First-principles data

Formula & System & Functional & Remark & Result \\
\hline
amorphous 1:3:2 indium-gallium-zinc oxide & hydroxyl's O at interstitial H (charge +1) & LAK with a full core hole on r2SCAN geometries & such values missed their lab check; a learned potential made the glass & highest O K-edge XAS centroid among 16 sites (528–548 eV window, 1 eV broadening, aligned to the experimental peak of ZnO) 539.91 eV; 1-standard-deviation spread in the center of gravity of the O K-edge absorption spectrum over 16 sites 0.28 eV; site-averaged O K-edge onset shift ΔE_onset (16 sites, relative to the same atom in the defect-free cell) 1.88 eV; shift in the O K-edge onset energy relative to the same atom in the defect-free structure, lowest value among 16 sites 1.25 eV; O K-edge absorption onset shift relative to the same atom without the defect, maximum over 16 sites 2.36 eV; spread (1 s.d.) of the X-ray absorption onset shift at the oxygen K edge among 16 sites 0.35 eV \\
amorphous 2:1:1 indium-gallium-zinc oxide & random O atom, defect-free & r2SCAN with half a core hole & such values missed their lab check; a learned potential made the glass & highest O K-edge XAS centroid among 32 sites (528–548 eV window, 1 eV broadening, aligned to the experimental peak of ZnO) 539.27 eV; 1-standard-deviation spread in the center of gravity of the O K-edge absorption spectrum over 32 sites 0.31 eV; normalized first moment of the O K-edge XAS (528 to 548 eV, 1 eV broadening, aligned to the measured ZnO peak), averaged across the 4 sites with bonds to 2 In and 1 Ga 539.01 eV; center of gravity of the O K-edge absorption from 528 to 548 eV (mean of the 4 sites coordinated to 2 In, 1 Ga and 1 Zn, with 1 eV broadening, energy scale calibrated to the measured ZnO peak) 538.86 eV; 4-site mean of the normalised first moment M_1/M_0 of the O K-edge XAS for absorbers bonded to 3 In (528–548 eV integration window, 1 eV broadening, calibrated against the measured ZnO peak) 538.30 eV; normalized first moment of the O K-edge XAS (528 to 548 eV, 1 eV broadening, aligned to the measured ZnO peak), averaged across the 5 sites with bonds to 3 In and 1 Zn 538.41 eV \\